Computed values

formula  symmetry  system  theory  remark  result
Ca4P2O  I4/mmm  (101) surface, top layer CaO, then Ca, from the bulk band edges  DFT (r2SCAN)  -  valence band maximum below the vacuum level 2.6 eV
PdTe2  P-3m1  v_Pd^0, Pd-rich  r2SCAN+rVV10  -  defect formation energy without geometry optimisation 1.95 eV; change in total magnetization 0.0 Bohr magnetons
CdAlSbTe  R3m  (11-20) surface, ending in CdAlSbTe over CdAlSbTe  r2SCAN+rVV10  -  surface energy per unit area 0.5 J/m^2
Al4Ba3O9  P-1  Ti_Al, site 2i at 0.26 0.72 0.43  hybrid DFT (HSE06)  further charges may be stable  (+1/0) defect level above the top of the valence band 4.47 eV; (+1/0) defect level below the bottom of the conduction band 0.95 eV